DFT results

GaAl2N3 (P-3m1), (11-20) surface, 5.8 Å film / PBEsol+D3 / electron affinity χ 4.42 eV
Hf2N2O (C2/m), (100)-oriented surface, 17.8 Å thick film / PBE0+D3(BJ) / electron affinity χ 1.96 eV
HfSiO4 (Cmmm), (010) surface, 9.7 Å film / DFT-LDA / electron affinity χ 6.11 eV
ZrOSe (P4/nmm), (100) surface, 3.6 Å film / r²SCAN / electron affinity χ 4.31 eV
ordered Mg0.5Zn0.5O (P4/mmm), (110)-oriented surface, 6.4 Å thick film / DFT-LDA / electron affinity χ 3.07 eV
ordered Cd0.5Zn0.5S (P3m1), (11-20)-oriented surface, 3.9 Å thick film / HSE06@PBE / electron affinity χ 3.28 eV
3C-SiC (F-43m), (110)-oriented surface, 9.2-Å-thick slab passivated with hydrogen / r²SCAN / electron affinity χ 2.83 eV
ordered NaCl0.2Br0.8 (I4/mmm), (100)-oriented surface, 6.3 Å thick film / GGA-PBE / electron affinity χ 2.37 eV
LaAgOS (P4/nmm), (100)-oriented surface, 8.1 Å thick film / HSE06@PBE / electron affinity χ 2.45 eV
CdCl2 (P-4m2), atomically thin sheet, 5L / r2SCAN+rVV10 / electron affinity χ 4.56 eV
diamond cubic Si, (111)-oriented surface, 15.8-Å-thick slab passivated with hydrogen / RPBE / electron affinity χ 3.71 eV
YLuO3 (P6_3/mmc), (11-20)-oriented surface, 7.3 Å thick film / GGA-PBEsol / electron affinity χ 1.84 eV
InGaSSe (R3m), sheet, 4 layers / DFT-LDA (remark: doubtful) / electron affinity χ 5.90 eV
WSSe (R3m), atomically thin sheet, 3L / HSE (remark: doubtful) / electron affinity χ 3.15 eV
Bi2OS2 (P4/nmm), atomically thin sheet, 2L / r2SCAN+D3(BJ) / electron affinity χ 4.32 eV
BiSb3Se2Te4 (Cm), sheet, 1 layer / PBE+D3(BJ) / electron affinity χ 4.28 eV